Formula	Space group	System	Theory	Remark	Calculated smallest direct gap [eV]
Ge2 O8 Si1 Zr1	#12	-	DFT-HSE06	-	4.373
ScInGa2O6	R3	-	mBJ	-	5.235
As4 Ga2 In3 P1	#44	under +4.5% shear between [001] and [010]	DFT (LDA)	doubtful: the gap is so narrow that the bands may be crossed or inverted	0.057
GaAlN2	P3m1	-	GW (G0W0@PBEsol)	-	3.728